Simulation summary

When MoFe4Au (F-43m) is calculated with r2SCAN+SOC (remark: doubtful), the largest orbital moment on one atom, in size is 0.026 μB.
We ran rVV10+SOC on CsOsBr6 (R-3m) (at p = 4 GPa) and found that its largest orbital moment on one atom, in size is 0.014 μB.
We ran PBEsol+SOC on Co4IrAl5 (P4/mmm) and found that its largest orbital moment on one atom, in size is 0.010 μB.